gas-phase dissociative ionization e⁻ + GeCl3(acac) → GeCl3 + acac⁺ (rearranged) + 2 e⁻, acac: acetylacetonato by r2SCAN-D4//ωB97X-D3(BJ) (remark: not checked against measurements) → minimum energy thermochemically required for the reaction at 0 K 11.27 eV
gaseous TaO(OH)3⁺, doublet, cation of: trihydroxooxotantalum by ωB97X-D3(BJ) → E_ZPE 1.107 eV, min. harmonic vib. freq. 115 1/cm, highest harmonic vibrational frequency 3916 1/cm
low-density a-InGaZnO4 (ρ = 5.24 g/cm³), O atom (bonded to 1 Ga and 2 Zn; 3.67 Å from the defect) at interstitial H (charge -1; as a hydroxyl; nearest metals Zn at 2.4 Å, Zn at 2.5 Å, Zn at 2.6 Å, In at 3.1 Å and Ga at 3.3 Å) by LAK on r2SCAN geometries (remark: such values missed their lab check; a learned potential made the glass; metals trap two of the electrons, and in HSE06 such forms are almost never as stable as charge +1; includes a lasting rearrangement of the glass) → ¹⁷O NMR quadrupolar coupling parameter C_Q -4.01 MHz
formation of CH2CC* and an adsorbed hydrogen atom from CH3CC* on silicon-terminated C49-type TiSi2(021) (Miller indices for a < c < b) by rev-vdW-DF2 (remark: not checked against measurements) → surface reaction energy ΔE, each adsorbate in its own cell 0.23 eV
Cl_O in amorphous In-Ga-Zn-O (In:Ga:Zn = 10:1:1), O position, pre-defect bond distances (Å): 1.97 (Zn), 2.13 (In), 2.15 (Ga), 2.21 (In), EC − EF = 0, ref. ½Cl2 and ½O2 by HSE06 (relaxed in HSE06) (remark: a learned potential made the glass; not checked against measurements; one site in one model) → E^f (q = +1) 1.05 eV
bare Mo(110) slab, MoO2Cl2 adsorbed, slab cell with a surface area of 1.12 nm² by r2SCAN+rVV10 (remark: a structure isn't fully relaxed; the adsorbed molecule has a nearly broken bond) → shortest Mo–Mo distance between the molecule and the surface 2.39 Å, closest approach of the molecule's O to any surface Mo atom 1.91 Å, closest approach of the molecule's Cl to any surface Mo atom 2.51 Å, adsorption-induced elongation of the molecule's longest-stretched Mo-Cl bond 27 %, adsorbate net charge from Bader analysis -2.42 e
5-atom Ir nanocluster on the clean (10-10) face of wurtzite-type ZnO, adsorption only, no surface reaction by rev-vdW-DF2 (remark: the same calculation in r2SCAN+rVV10 missed its lab check; a larger cell may hold a lower, longer shape; rests on an intact structure that is metastable against reacting with the surface; the flat form isn't level) → energy of the heaped or upright form less the flat-lying form 0.27 eV
B at the (11-23)[1-100] symmetric tilt grain boundary in hcp Ru, interstitial, 3.63 solute atoms per nm² by r²SCAN → minimum B–Ru separation 2.14 Å, Bader-analysis charge state of the boron solute (negative = electrons gained) -0.19 e, segregation-induced normal expansion of the grain boundary, relative to the undecorated boundary 0.16 Å